First-principles data

GaInP2/Si7Ge heterostructure with a cation-first interface and +1% strain in Si7Ge | r2SCAN (remark: positive if it keeps its carrier in the second material) | offset between the valence band maxima: 0.616 eV | conduction-band offset ΔEc: 0.286 eV
rubidium iodide RbI2 in P4/mmm, No. 123 | r2SCAN+rVV10 | ρ_calc: 3.96 g/cm³ | formation energy ΔEcp relative to the most competing phases: 57 meV/atom | cohesive energy: 2.36 eV per atom
Si, doped with 10^18.65 cm⁻³ B and 10^19.1 cm⁻³ Sn, grown at 1150 °C | HSE (25% exact exchange in Si, 33% in Ge) defect energies in mass action (remark: an upper limit) | log₁₀ of the concentration of compensating charges in cm⁻³: 12
B4CO4 in I-4, No. 82 | r²SCAN | total magnetic moment per atom: 0.00 μ_B/atom
Ca-Y-Pd compound CaYPd2 in P1, No. 1 | r²SCAN | E_f: -0.75 eV per atom
GeS2 in P4_2/nmc, No. 137 | r2SCAN+D4 | ρ_calc: 3.39 g/cm³ | formation energy ΔEcp relative to the most competing phases: 29 meV/atom; vs experiment: GeS2 (orthorhombic, Fdd2): density 2.94 g/cm³ (287 K)
Li-Mg-Pt-In compound LiMgPtIn in F-43m, No. 216, (110)-oriented surface | r2SCAN+rVV10 | vacuum work function: 4.18 eV
potassium bismuth iridium oxide KBiIr2O6 in R-3, No. 148 | r²SCAN | total magnetic moment per atom: 0.00 μ_B/atom